DFT results

formula, system, functional, remark, ν̃_harm [cm-1]
amorphous SiO₂ with a surface OH density of 4.1 nm⁻², "band of the torsion of CH3 bonded to C (one mode per cell) at the reacting site after the step O-H* + SiMe3(NEt2) → O-SiMe2(NEt2)* + CH4, 1.5 nm² cell", DFT (PBEsol), "such values missed their lab check in r2SCAN+rVV10; one small patch, and a learned potential made the glass; the product may have lower forms; less sure, as it couples to atoms that were held", 282